Computed values

## W on Si's site near the interface of pseudomorphic Si0.75Ge0.25 on Si(001), 2.0 Å into the Si from interface 1, at a site bonded to 4 Si
HSE06 results
remark: one site in one model
position of the vertical -1 → 0 level above the top of the valence band of Si<sub>0.75</sub>Ge<sub>0.25</sub>: 0.74 eV
E<sub>relax</sub> after vertical transition (-1 → 0): 0.05 eV
mass-weighted distortion ΔQ (0/-1): 0.6 amu^½ Å

## silicon vacancy near the interface between SiO<sub>2</sub> and Si<sub>0.75</sub>Ge<sub>0.25</sub>(110) strained to the Si lattice, 8.7 Å deep in Si<sub>0.75</sub>Ge<sub>0.25</sub> from interface 1, site coordinated by 3 Ge and 1 Si
HSE06 results
remark: one site in one model; one charge is only metastable; not converged with the cell's size; this method missed its lab check
position of the vertical +1 → 0 level above the top of the valence band of Si<sub>0.75</sub>Ge<sub>0.25</sub>: 0.19 eV
E<sub>relax</sub> after vertical transition (+1 → 0): 0.38 eV
position of the vertical 0 → +1 level above the top of the valence band of Si<sub>0.75</sub>Ge<sub>0.25</sub>: -0.42 eV
E<sub>relax</sub> after vertical transition (0 → +1): 0.22 eV
mass-weighted distortion ΔQ (+1/0): 9.8 amu^½ Å